According to r2SCAN+U+rVV10, triclinic InTiSn$_{2}$Cl$_{8}$ [P$\bar{1}$] has a hole effective mass m$_{h}$* at 25° to the [11$\bar{1}$] axis of 2.5 m_0, a hole effective mass m$_{h}$* at 12° to the [011] axis of 4.9 m_0 and a hole effective mass m$_{h}$* at 19° to the [1$\bar{1}$1] axis of 8.6 m_0. At the r2SCAN+U+rVV10 level, monoclinic C$_{10}$H$_{14}$MnO$_{12}$ [C2/c] shows a conduction-band effective mass of 8.50 m_0. According to DFT-r2SCAN, orthorhombic Mn$_{2}$NiSn$_{3}$ [Cmmm] has a magnetic moment per atom of 0.00 μ_B/atom. At the r2SCAN+rVV10 level, Ni3PdTe8 [C2/m] shows a number of electrons in occupied 3d states per Ni atom of 8.8, a nickel 3d band centre (filled states only, Fermi level at zero) of -2.67 eV, a number of electrons in occupied 4d states per Pd atom of 9.1, a palladium 4d band centre (filled states only, Fermi level at zero) of -4.12 eV, a number of electrons in occupied 5s states per Te atom of 1.9 and a tellurium 5s band centre (filled states only, Fermi level at zero) of -11.69 eV. According to DFT-r2SCAN, orthorhombic Ni$_{3}$PtGa$_{2}$ [Cmmm] has an elastic modulus c$_{11}$ of 266 GPa, an elastic modulus c$_{12}$ of 164 GPa, an elastic modulus c$_{13}$ of 172 GPa, an elastic modulus c$_{22}$ of 264 GPa, an elastic modulus c$_{23}$ of 160 GPa and an elastic modulus c$_{33}$ of 252 GPa. According to r2SCAN+U, rhombohedral UAmO$_{4}$ [R$\bar{3}$m] has a magnetic moment per atom of 1.17 μ_B/atom. According to DFT-r2SCAN, V13Pd3 [Amm2] has an average Bader volume per V atom of 12.4 Å³ and an average Bader volume per Pd atom of 18.8 Å³. At the r2SCAN+rVV10 level, TaWS4 [Amm2] shows an orbital-resolved DOS at E$_{F}$ for Ta 5d (eV⁻¹ per Ta atom) of 0.78, an orbital-resolved DOS at E$_{F}$ for W 5d (eV⁻¹ per W atom) of 0.69 and an orbital-resolved DOS at E$_{F}$ for S 3p (eV⁻¹ per S atom) of 0.11.